* SnCSi$_{6}$ in Cm, No. 8: hybrid DFT (HSE06) (remark: doubtful: the cell and its end members may not have kept one structure) energy relative to the composition-weighted average of SnSi$_{3}$ and CSi$_{3}$ in their Cm forms 178.3 meV/atom